Computed values

Task: estimate the r²SCAN result for ordered In0.6Al0.4As0.6Sb0.4 in No. 160 (+3% biaxial strain parallel to (10-10)).
Answer: lattice parameter along the a axis 4.298 Å, c 54.80 Å, mass per unit volume 4.808 g/cm3, mean nearest-neighbour (NN) spacing 2.628 Å, minimum distance from As to its nearest neighbors 2.501 Å and d_max from As to its first coordination shell 2.714 Å